GaInBa6O10 [I-42m, tetragonal] | DFT (r2SCAN) (remark: doubtful: the cell and its end members may not have kept one structure) | energy of mixing from Ba3GaO5 and Ba3InO5 in the I4/mcm structure 7.957 meV/atom